Simulation summary

| Formula | System | Theory | min. d(Ir–Ir), intracluster [Å] | Nearest-neighbour distance to surface O [Å] | Σq_Bader over the cluster atoms [e] | Hirshfeld net spin population N↑ − N↓ of the cluster [μ_B] | Adhesion energy relative to the free cluster frozen in its supported geometry (positive = bound) [eV] |
|---|---|---|---|---|---|---|---|
| adsorbed iridium cluster of 2 atoms on clean monoclinic WO3(001) | most stable isomer not lying flat on the surface | r²SCAN+rVV10 | 2.28 | 1.87 | 1.14 | 1.8 | 3.81 |